crystal	space group	case	method	result	lab value
rocksalt CdTe	Fm-3m, no. 225	-	PBE	mean Fermi velocity 5.389 10⁵ m/s; shear modulus (Hill average) 18.74 GPa; Young's modulus (Hill average) 49.66 GPa; elastic constant C11 83.96 GPa; elastic constant C12 28.78 GPa; elastic constant C44 14.41 GPa	CdTe (F-43m): shear modulus = 14.2 GPa; CdTe (zincblende, F-43m): Young's modulus = 37 GPa
O6 Pb1 Sn1 Sr1 Zr1	F-43m, no. 216	on the lattice of BaSrZrSnO6	r2SCAN+rVV10	theoretical smallest direct gap 3.728 eV	-
CsCl-type CsH	Pm-3m	+0.75% shear strain between [110] and [001]	PBE	static dielectric constant 18	-
Pb2SiN2Cl2	C2/m	at 2 GPa	r2SCAN	theoretical smallest direct gap 3.132 eV	-